{"formula": "BaWF7", "sg": "P21/c", "xc": "r2SCAN+U", "sizes of spin moments (with spin-orbit coupling, W) [μB]": 0.42, "net spin moment (with spin-orbit coupling) [μB per formula unit]": 0.97}
{"formula": "Ba3Pt3Sn", "sg": "Cmcm", "xc": "DFT (r2SCAN)", "states at Fermi level with spin-orbit coupling [per eV per atom]": 0.69}
{"formula": "Ba(OCN)I", "sg": "Pnma", "xc": "DFT (r2SCAN)", "electrons per atom (filled shells, Ba 5p)": 6.0, "band centre from the valence band top (filled shells, Ba 5p) [eV]": -11.37, "electrons per atom (filled shells, C 2p)": 1.9, "band centre from the valence band top (filled shells, C 2p) [eV]": -4.96, "electrons per atom (filled shells, O 2p)": 4.7, "band centre from the valence band top (filled shells, O 2p) [eV]": -4.59}
{"formula": "VP2O7", "sg": "P-1", "xc": "r2SCAN+U", "elastic constant (C11) [GPa]": 118, "elastic constant (C12) [GPa]": 39.0, "elastic constant (C13) [GPa]": 14.9, "elastic constant (C22) [GPa]": 112, "elastic constant (C23) [GPa]": 7.9, "elastic constant (C33) [GPa]": 77.3}